Computed values

Crystal; System; Functional; Clamped-ion elastic constant C33 [GPa]
lanthanum- and titanium-doped Pca2_1 Hf0.5Zr0.5O2 with the two dopants on 12.5% and 6.25% of the cation sites respectively and 3.12% of the O sites vacant for charge compensation; stress-free, one Hf13Zr13La4Ti2O62 SQS, monodomain, 1 = long axis, 3 = polarization direction with fluorite as the nonpolar reference; r²SCAN+rVV10; 414